{"compound": "NiRuMoW", "space_group": "Pmmm, no. 47", "method": "vdW-DF-cx", "electronic DOS in a window of about ±0.4 eV centered on the Fermi energy [states/eV per atom]": 0.663}
{"compound": "Au3Ag7In2", "space_group": "P2/m", "system": "Cd substituting for In, 1 in 4", "method": "DFT (PBEsol)", "electronic DOS in a window of about ±0.4 eV centered on the Fermi energy [states/eV per atom]": 0.318}
{"compound": "A15 Mo3Ge", "space_group": "Pm-3n", "system": "neutral Mo vacancy, 32-atom cell", "method": "DFT-LDA", "electronic DOS in a window of about ±0.4 eV centered on the Fermi energy [states/eV per atom]": 0.523}
{"compound": "Au5Cr3", "space_group": "Cmmm, no. 65", "method": "BLYP", "remark": "not the ground state", "electronic DOS in a window of about ±0.4 eV centered on the Fermi energy [states/eV per atom]": 0.834, "spin polarisation of the electronic states near the Fermi level [%]": 43.94, "maximum local spin moment [μ_B]": 3.746}
{"compound": "Al9Mg5", "space_group": "R-3m, no. 166", "system": "Al-site Zn (Zn_Al) (site 1 of 3), on 1 of 36 sublattice sites", "method": "r2SCAN+SOC", "electronic DOS in a window of about ±0.4 eV centered on the Fermi energy [states/eV per atom]": 0.388}
{"compound": "Sn4Hf5", "space_group": "P63/mcm, no. 193", "system": "Sn-site Ga (Ga_Sn) (8-fold site), on 1 of 16 sublattice sites", "method": "r2SCAN meta-GGA", "electronic DOS in a window of about ±0.4 eV centered on the Fermi energy [states/eV per atom]": 0.498}
{"compound": "Ru6Mn2Nb3Ta", "space_group": "I4mm, no. 107", "method": "PBEsol+SOC", "electronic DOS in a window of about ±0.4 eV centered on the Fermi energy [states/eV per atom]": 0.746, "maximum local spin moment [μ_B]": 3.529, "maximum on-site orbital magnetic moment (absolute value) [μ_B]": 0.024, "ΔH_mix relative to Ta2MnRu3 (P4/mmm) and Nb2MnRu3 (P4/mmm) [meV atom⁻¹]": -0.027}
{"compound": "Mg3Pt3Al2", "space_group": "P63/mcm", "method": "optPBE-vdW", "electronic DOS in a window of about ±0.4 eV centered on the Fermi energy [states/eV per atom]": 0.370}
{"compound": "Ni3PdFe5Mn", "space_group": "P4mm, no. 99", "system": "Fe-site Mo (Mo_Fe) (site 2 of 5), doped with 20% molybdenum", "method": "r2SCAN meta-GGA", "electronic DOS in a window of about ±0.4 eV centered on the Fermi energy [states/eV per atom]": 0.680, "spin polarisation of the electronic states near the Fermi level [%]": -37.49, "total magnetization of the cell [μ_B]": 17.58, "maximum local spin moment [μ_B]": 3.555}
{"compound": "NiCo2Ir", "space_group": "I-4m2, no. 119", "system": "neutral Ni vacancy (V_Ni), 32-atom host supercell", "method": "r2SCAN+rVV10", "electronic DOS in a window of about ±0.4 eV centered on the Fermi energy [states/eV per atom]": 0.792, "spin polarisation of the electronic states near the Fermi level [%]": -46.74, "total magnetization of the cell [μ_B]": 44.88, "maximum local spin moment [μ_B]": 2.144}
{"compound": "Ni2CoRhRu", "space_group": "Cm, no. 8", "method": "DFT (PBEsol)", "electronic DOS in a window of about ±0.4 eV centered on the Fermi energy [states/eV per atom]": 1.492, "spin polarisation of the electronic states near the Fermi level [%]": -10.61, "maximum local spin moment [μ_B]": 0.957, "ΔH_mix relative to RuRhCo3 (Cm) and RuRhNi3 (Cm) [meV atom⁻¹]": 13.24}
{"compound": "RhMg2Ca", "space_group": "Pnma, no. 62", "system": "Mg-site Mn (Mn_Mg), on 1 of 16 sublattice sites", "method": "HSE06 hybrid DFT", "electronic DOS in a window of about ±0.4 eV centered on the Fermi energy [states/eV per atom]": 0.397, "spin polarisation of the electronic states near the Fermi level [%]": -1.60, "total magnetization of the cell [μ_B]": 4.545, "maximum local spin moment [μ_B]": 4.364}